With r2SCAN meta-GGA, we obtain for the (231) surface of Al4Ti [I4/m] a surface energy per unit area of 1.32 J/m².

With r2SCAN meta-GGA, we obtain for the (001) surface of Ta2Ti2Sr3KO12 [P4/mmm] (different surface termination) a surface energy per unit area of 1.32 J/m².

Calculations on the (110) surface of ScSbS3 [Pnma] with r2SCAN meta-GGA yield a surface energy per unit area of 0.53 J/m².

With r²SCAN+rVV10, we obtain for the (011) surface of RbCeCuSe3 [Cmcm] a surface energy per unit area of 0.55 J/m².

Calculations on the (110) surface of Sn4In4Ca [I4/mmm] with r2SCAN meta-GGA yield a surface energy per unit area of 0.35 J/m².

Calculations on the (101) surface of WAg4O5 [I-4] with r²SCAN+U yield a surface energy per unit area of 0.49 J/m².

Calculations on the (201) surface of rutile CrO2 with r2SCAN meta-GGA yield a surface energy per unit area of 1.16 J/m².

Calculations on the (110) surface of Cu12Si3S8 [Fm-3m] with r2SCAN meta-GGA yield a surface energy per unit area of 0.37 J/m².